Computed values

* Rh₂VAl (I4/mmm, #139): r2SCAN meta-GGA real part ε_1 of the complex permittivity for 633 nm light 12, ε″(633 nm) 29
* Ni₄AgZn₅ (P4/mmm, #123): r2SCAN meta-GGA real part ε_1 of the complex permittivity for 633 nm light -8.9, ε″(633 nm) 12
* Pd5Ge (C2/m): r2SCAN meta-GGA real part ε_1 of the complex permittivity for 633 nm light -10, ε″(633 nm) 20
* Ag5In2Ga2 (C2/m): r2SCAN meta-GGA real part ε_1 of the complex permittivity for 633 nm light -17, ε″(633 nm) 23